Formula & Symmetry & Case & Method & Mean atomic volume [Å^3/atom] \\
\hline
ordered ZnSe$_{0.25}$S$_{0.75}$ & P-43m & at 10 GPa & DFT-PBEsol & 18.0 \\